Computed values

amorphous SiO2 surface with an OH density of 4.1 nm⁻², reaction O-H* + SiMe2(NMe2)2 → O-SiMe2(NMe2)* + HNMe2 (SiMe2(NMe2)2 = bis(dimethylamino)dimethylsilane), 1.45 nm² cell by rev-vdW-DF2//r2SCAN+rVV10 (remark: not checked against measurements; one patch of a glass that a learned potential made; the slab has a lower form) → reaction energy (from the separated reactants to the adsorbed products) -1.51 eV, reaction energy (from the separated reactants to the separated products) -1.14 eV, desorption energy of the gaseous product 0.37 eV
reaction Hhfac* → hfac* + H* on Rh(211), Hhfac: hexafluoroacetylacetone (enol), hfac: hexafluoroacetylacetonate by RPBE//rev-vdW-DF2 (remark: not checked against measurements) → reaction energy (each species adsorbed separately) 0.23 eV